First-principles data

1. monoclinic GaAlB4N6 in Pm, #6, point defect V(N)^× (site 3 of 6), supercell of 24 atoms: DFT-r2SCAN largest shift of a host atom 0.177 Å
2. HfZrO4 in P-4m2, neutral O vacancy (next to 2 Hf), 24-atom cell: DFT-PBEsol largest shift of a host atom 0.077 Å
3. delta′-niobium(III) nitride in P6_3/mmc, #194, point defect N(i)^×, supercell of 36 atoms: DFT-PBEsol largest shift of a host atom 0.641 Å
4. InGaAs2 in Pm, neutral As interstitial, 32-atom cell: DFT-PBEsol largest shift of a host atom 1.419 Å